trigonal InAl₂N₃ [P3̄m1] (P = 3 GPa) was studied in WC, where its cell volume per atom equals 9.6 A^3/atom.
Within HSE, cubic Ta₃NbCo₄Ge₄ [P4̄3m] is found to have a cell volume per atom of 15.0 A^3/atom.
monoclinic V₄C₃ [C2/m] was studied in rVV10, where its density of states within about 0.2 eV of the Fermi energy equals 0.580 states/eV per atom.
Within r²SCAN, orthorhombic In₄GaPAs₄ [Imm2] (uniaxially strained by -0.8% along [010]) is found to have a cell volume per atom of 26.6 A^3/atom.
Within GGA-PBEsol, Na2PdF6 [P-3m1] (at 5 GPa) is found to have a cell volume per atom of 11.2 A^3/atom.
Within PET-OMAD-S (machine-learned potential), Cd2La2Sb2N [I4/mmm] (remark: without LO-TO splitting) is found to have a top zone-centre optical mode of 418 cm⁻¹.
Within GGA-PBEsol, cubic LiTaOsSn [F4̄3m] is found to have a cell volume per atom of 15.6 A^3/atom.
trigonal Ba₂Ni₃ [P3̄m1] was studied in HSE (remark: doubtful), where its density of states within about 0.2 eV of the Fermi energy equals 0.646 states/eV per atom.
Within r²SCAN, rhombohedral BaHfBi₂ [R3̄m] ((0001) plane strained biaxially by -2%) is found to have a strain along the (0001) plane normal of 1.759 %.
monoclinic BaHCl₂ [P2/m] was studied in HSE06+BSE, where its real part of the complex refractive index at 589 nm with excitonic effects equals 1.894.
CSn3 [P3m1] was studied in GAM, where its heat of formation equals 0.59 eV per atom.
tetragonal SrHfO₃ [I4/mcm] (+1.5% (110) biaxial strain, out-of-plane dimension fixed) was studied in GGA-PBEsol, where its lowest Γ-point phonon frequency excluding acoustic modes (imaginary reported as negative) equals -73.44 cm⁻¹, its average high-frequency dielectric constant equals 4.481 and its directionally averaged long-wavelength refractive index equals 2.117.